Simulation summary

Crystal  Symmetry  Case  Functional  Electron affinity χ [eV]
Yb$_2$MgS$_4$  Fd$\bar{3}$m  (111) surface plane, terminated by a half-occupied layer of Yb, with Mg beneath, from the bulk band edges  DFT-r2SCAN  4.92
MnGeO$_4$  Cmmm  (100) surface plane, O-terminated, with MnGeO$_2$ beneath, from the bulk band edges  DFT-HSE06  6.90
Hf3TiO8  I-42m  (001) surface, ending in 2 O over HfTi, from the bulk band edges  DFT-r2SCAN  4.17
PBr7  Pnma  (111) surface, ending in Br over Br and 2 Br, from the bulk band edges  r2SCAN+rVV10  4.64
Y$_2$Ti$_2$O$_7$  C2/m  (111) surface plane, O-terminated, with O and Y beneath, from the bulk band edges  DFT-HSE06  1.64
ordered Ga$_{0.5}$Al$_{0.5}$Sb  I$\bar{4}$2d  (110) surface plane, GaAlSb$_2$-terminated, with GaAlSb$_2$ beneath, from the bulk band edges  r2SCAN+rVV10  3.75
W11MoO36  Pmmm  (001) surface, ending in half a plane of O over MoO, from the bulk band edges  DFT-r2SCAN  7.29
Zn2Sn2As3P  C2  (001) surface, ending in half a plane of As over Zn, from the bulk band edges  DFT-HSE06  3.97
skutterudite IrP3  Im-3  (110) surface, ending in 2 P over Ir2P2, from the bulk band edges  DFT-HSE06  4.08
Cu2HgSiTe2Se2  C2  (100) surface, ending in half a plane of Cu over Te, from the bulk band edges  DFT-HSE06  4.09
Ba2BiO4  P1  (001) surface, ending in O over O, 2 Ba and 2 O, from the bulk band edges  DFT-HSE06  2.01
Sr$_2$Mg(BO$_3$)$_2$  C2/m  (001) surface plane, Sr-terminated, with 2 O beneath, from the bulk band edges  DFT-r2SCAN  -1.12
CaSc$_2$S$_4$  Pnma  (001) surface plane, S-terminated, with CaS beneath, from the bulk band edges  DFT-HSE06  4.04
Ba$_3$ScBi$_3$  P2$_1$/c  (010) surface plane, Bi-terminated, with Ba, a half-occupied layer of Ba, a half-occupied layer of Ba and ScBi$_2$ beneath, from the bulk band edges  DFT-HSE06  2.10
MnAlSi  I4mm  (101) surface plane, Al-terminated, with Mn beneath, from the bulk band edges  DFT-HSE06  2.61
2H-BaNiO$_3$  -  (11$\bar{2}$0) surface plane, O-terminated, with BaNiO beneath, from the bulk band edges  r2SCAN+U  4.15
antiperovskite K$_3$AuO  -  (210) surface plane, KAu-terminated, with K$_2$O beneath, from the bulk band edges  r2SCAN+rVV10  2.09
HgAl2Te4  I-4  (100) surface, ending in Te over half a plane of Te and HgAl2, from the bulk band edges  r2SCAN+rVV10  4.47
Tl$_2$TiF$_6$  P$\bar{3}$m1  (10$\bar{1}$0) surface plane, Tl-terminated, with F beneath, from the bulk band edges  DFT-r2SCAN  3.13
Y3Cu3Sb4  I-43d  (211) surface, ending in Sb over Y, from the bulk band edges  DFT-r2SCAN  3.70
Ag2InBSe4  I-4  (110) surface, ending in AgBSe2 over Se, from the bulk band edges  DFT-r2SCAN  4.77
HgGeSe  Pmn21  (010) surface, ending in Hg over Hg, from the bulk band edges  r2SCAN+rVV10  4.43
Hg2BeTe3  Cmc21  (110) surface, ending in Te over Hg, from the bulk band edges  r2SCAN+rVV10  4.19
MgNiO$_3$  Pnma  (100) surface plane, terminated by 2 O, with Mg beneath, from the bulk band edges  DFT-HSE06  6.58